DFT results

We ran r2SCAN with spin–orbit coupling on mobile electrons in TmMgSn (space group I4/mmm, no. 139) (remark: The undoped crystal's own electrons and holes change the coefficient by 10 μV/K or more up to 10²¹ per cm³ at 300 K, up to 10²¹ at 600 K and up to 10²¹ at 900 K, and the second set's often at heavier doping and lower temperature too. Those values, of which some even have their sign reversed, hang on the overlap, and on giving electrons and holes the same relaxation time. r2SCAN can close a real gap. In the DFT code and without spin-orbit coupling, HSE06 gives these bands no gap) and found that its absolute Seebeck coefficient S(T = 300 K) at doping level N = 1e+18 cm⁻³ is 5 μV/K, its absolute Seebeck coefficient S(T = 300 K) at doping level N = 1e+19 cm⁻³ is 5 μV/K, its absolute Seebeck coefficient S(T = 300 K) at doping level N = 1e+20 cm⁻³ is 5 μV/K and its absolute Seebeck coefficient S(T = 300 K) at doping level N = 1e+21 cm⁻³ is -2 μV/K.
We ran r2SCAN+rVV10 on Y₂ScIn₃Se₆ (space group C2/m, no. 12) and found that its rms vibrational amplitude of Y in the a direction at 298 K is 0.092 angstrom, its rms displacement u_rms of Y along [010] at T = 298 K is 0.093 angstrom, its rms displacement of Y along c at 298 K is 0.115 angstrom, its rms vibrational amplitude of Sc in the a direction at 298 K is 0.096 angstrom, its rms displacement u_rms of Sc along [010] at T = 298 K is 0.095 angstrom and its rms displacement of Sc along c at 298 K is 0.112 angstrom.
When mobile electrons in Cu₂CdSiS₄ (space group I4̄2m, no. 121) is calculated with HSE06 with spin–orbit coupling, the max. power factor/τ (Seebeck magnitude ≥ 100 μV/K, T = 900 K) is 9.6 ×10¹⁰ W/(m K² s).
When Ni₂Zn₃Ge (space group Fd3̄m, no. 227) is calculated with r2SCAN, the phonon contribution to the Helmholtz free energy (T = 50 K) is 29 meV atom⁻¹, the phonon contribution to the Helmholtz free energy (T = 100 K) is 25 meV atom⁻¹, the phonon contribution to the Helmholtz free energy (T = 200 K) is 4 meV atom⁻¹, the phonon contribution to the Helmholtz free energy (T = 298 K) is -27 meV atom⁻¹, the phonon contribution to the Helmholtz free energy (T = 600 K) is -166 meV atom⁻¹ and the phonon contribution to the Helmholtz free energy (T = 1000 K) is -410 meV atom⁻¹.